formula	space group	system	functional	remark	surface energy [J/m²]
Ag1 As1 S2(011̄2)	R3̄, No. 148	-	r2SCAN+rVV10	-	0.39
B4 Ni5 Pr2(001)	C2/m, No. 12	spin-unpolarized	RPBE	-	1.15
Ga1 O1 Y3(100)	Pnma, No. 62	-	r2SCAN+rVV10	-	1.26
Al12 In1 N24 Sc11(101̄)	Pm, No. 6	-	DFT-r2SCAN	-	1.84
Ru1 Ti2 V2(001)	I4/mmm, No. 139	-	DFT-r2SCAN	-	2.36
CuPt-ordered GaAlAs2	R3m	(01-18) surface	r2SCAN+rVV10	-	0.92
Ta4Fe2N	Fd-3m	(110) surface	DFT-r2SCAN	-	2.95
CrP3O9	Cc	(010) surface	r2SCAN+U+rVV10	perhaps lowered by a distortion	1.71
Ba1 Ge1 O6 Te1(0001)	P312, No. 149	-	r2SCAN+rVV10	-	1.07
Fe8 Ga1(123̄2)	R3̄, No. 148	-	DFT-r2SCAN	-	2.38
ScHf6N	C2/c	(22-1) surface	DFT-r2SCAN	-	1.97
Mo3Mn3C	Fd-3m	(111) surface	DFT-r2SCAN	-	2.37
Hf2 O1(112̄1)	P3̄1m, No. 162	-	r2SCAN+rVV10	-	2.11
Pd5 Si1(203̄)	C2/m, No. 12	-	DFT-r2SCAN	perhaps lowered by a distortion	1.56
CsK2	P63/mmc	(20-21) surface	r2SCAN+rVV10	-	0.13
Al12 Sr1(101)	I4/mmm, No. 139	-	DFT-r2SCAN	-	0.87